Gd-doped rocksalt AlN with 16.7% of the cation sites substituted, zero pressure, one Al40Gd8N48 SQS | r2SCAN+rVV10 (remark: this method missed its lab check) | energy relative to the wurtzite-type (B4) structure 425.1 meV per formula unit